Calculations on vacancy-mediated migration of Bi in IrAl [Pm-3m, cubic] (Ir-site substitutional–vacancy pair, vacancy also on the Ir site) with r2SCAN (remark: not checked against measurements; the ideal crystal is unstable in this method; an upper bound; activation energies built on it missed their lab check) yield a migration energy for three-dimensional diffusion of 4.23 eV and a maximum saddle-point energy of the dopant-moving jumps, with the lowest dopant–vacancy pair as zero of 1.42 eV.